Cr<sub>3</sub>Si (No. 223) | MACE-MPA-0 (machine-learned potential) | lowest optical phonon at the zone centre (negative if imaginary): 181.2 cm⁻¹
V<sub>5</sub>Mo<sub>2</sub> (No. 139), at 5 GPa | r2SCAN meta-GGA | lowest optical phonon at the zone centre (negative if imaginary): 29.80 cm⁻¹